compound; symmetry; method; total-energy difference E − E(ordered Pna21) [meV atom⁻¹]
ZnSnN2; Pmn21; LAK; 102.1